DFT results

Crystal  Symmetry  Functional  Remark  Formation energy [eV/atom]
CoNaCs2C6N6  Fm-3m  r²SCAN  -  -0.29
HgZn4Se2Te3  R3m  MACE-MPA-0+D3(BJ) (machine-learned potential)  -  -0.39
AlPt4Nb2Ti  R-3m  WC  doubtful: it includes the strain energy of another functional's geometry  -0.66
Ge7S5Se2  C2/m  PBEsol  -  -0.27
AlC4O2F2  P-1  r²SCAN  doubtful: it includes the strain energy of another functional's geometry  -0.98
ordered InP0.375Sb0.625  C222  PBEsol  -  0.07
SrMg  Pm-3m  HSE06  -  -0.05
VCs2I5Br  I4mm  r²SCAN  -  -1.33
RhCa2  Fm-3m  PBEsol  -  -0.17
Mo4GaGeC2  P-6m2  r²SCAN  -  -0.12
Cu2CdBaP2  P-3m1  OFR2  -  -0.46
VCa6SO7  F-43m  PBEsol  -  -2.66